Calculated properties

crystal & symmetry & case & expt. & method & calculated band gap [eV] \\
\hline
corundum-type Ti2O3 & R-3c & on the lattice of Fe2O3 & unstrained Ti2O3 (corundum, R-3c): band gap 0.1 eV (approximate, low-temperature insulating phase) & r²SCAN & 0.00 \\